DFT results

Crystal	Symmetry	System	Theory	Result	experiment
BaCaFO5RbTe	P4/nmm	-	r²SCAN	EST (electron) 1.22 eV; electron polaron level below the CBM 2.91 eV; small electron polaron binding energy on a metal or metalloid site 1.22 eV	-
Be4PoSe3	Pm	-	HSE	theoretical VBM–CBM gap 1.91 eV	-
O12Sc6W	R-3	-	derived from HSE06, and from the study of self-trapping (r2SCAN, with the carrier's self-interaction removed), with any spin-orbit correction	theoretical electron polaron level relative to the valence band maximum, with any spin-orbit correction to Eg 2.90 eV	-
zinc silicon nitride	Pca2_1	-	r²SCAN	theoretical direct band gap 4.05 eV	-
In31MoSe40S8	P1	-	r2SCAN+rVV10	largest atom-resolved magnetic moment 1.87 μB; net magnetization 0.00 T; energy by which FM order is favored over the best competing order -3 meV per magnetic atom	-
gadolinium oxide	R-3m	-	r²SCAN	energy by which FM order is favored over the best competing order -4.7 meV per magnetic atom	-
Zr2Mo2C3	C2/m	(31-1) surface, sites: 2	the study of adsorption in the RPA (on RPBE's orbitals and structures)	RPA energy of atop CO relative to its most stable non-atop site 0.08 eV	-
AsGe2Zr2	Amm2	-	r²SCAN	modulus of rigidity (G) 70 GPa; modulus of elasticity 173 GPa	-
NiSb2Y2(105) slab	I-42d	no spin	r2SCAN+rVV10	specific surface energy 1.31 J m-2	-
BeO	P42/mnm	-	r²SCAN	density ρ 2.91 g/cm³; energy above the lowest-energy combination of other phases 15 meV per atom; E_coh per atom 6.26 eV atom⁻¹	density = 2.69 g/cm³ (rutile, high-temperature form, above about 2050 C); BeO (P63mc): cohesive energy = 1183.1 kJ/mol (298 K, enthalpy of atomisation at 298.15 K)
Ir8Mn7Rh2V2	Immm	-	r²SCAN	density ρ 14.35 g/cm³; energy above the lowest-energy combination of other phases 30 meV per atom; E_coh per atom 5.72 eV atom⁻¹; DOS at EF 0.59 per eV per atom	-
GaRbS6Si2	P1	-	HSE	theoretical VBM–CBM gap 4.35 eV	-